compound; space group; functional; intensity reflection coefficient at 450 nm [%]; intensity reflection coefficient at 550 nm [%]; intensity reflection coefficient at 633 nm [%]; intensity reflection coefficient at 650 nm [%]
MoPd5Pt2; Pbam; r²SCAN; 70; 73; 74; 75
La4MgIn3; I4/mmm; r²SCAN; 58; 59; 55; 55
SrGaGe; Imm2; r²SCAN; 42; 39; 32; 33
La2PdAg; P21/m; r²SCAN; 43; 46; 51; 52